Compound; Symmetry; Functional; Equilibrium volume V0 from ML force field relaxation only (no DFT relaxation) [Å³ per atom]; E_f (MLIP energy and geometry, not DFT-relaxed) [eV atom⁻¹]; Energy relative to competing phases from a machine-learning potential, on a geometry optimized with the potential but not with DFT [meV atom⁻¹]
Ni4Hg2ZnAl2; I4/mmm; a learned potential, on a structure that the potential relaxed and DFT didn't; 13.47; -0.353; 44
Mo8ZnAl; P4/mmm; a learned potential, on a structure that the potential relaxed and DFT didn't; 15.29; 0.040; 136
Ba3TiO6; P31; a learned potential, on a structure that the potential relaxed and DFT didn't; 18.26; -2.897; 92
MoAl; No. 164; a learned potential, on a structure that the potential relaxed and DFT didn't; 15.07; -0.002; 283
NiZnAs; F-43m; a learned potential, on a structure that the potential relaxed and DFT didn't; 14.71; -0.283; 11
Ta2Ni3P; No. 194; a learned potential, on a structure that the potential relaxed and DFT didn't; 12.57; -0.460; 155
TiAgB; No. 164; a learned potential, on a structure that the potential relaxed and DFT didn't; 12.96; -0.461; 86